Calculated properties

compound & space group & case & method & remark & result \\
\hline
PtCo$_{2}$NiSi$_{4}$ & Pm, no. 6 & - & DFT (LDA) & - & DOS near E$_{F}$ (about ±0.2 eV) 0.291 states/eV per atom \\
WO$_{3}$ (tungsten(VI) oxide) & Pm$\bar{3}$m, no. 221 & ε_[111] = +2.4%, uniaxial & DFT (r2SCAN) & without LO-TO splitting & highest-frequency Γ mode without LO–TO splitting 607 cm⁻¹ \\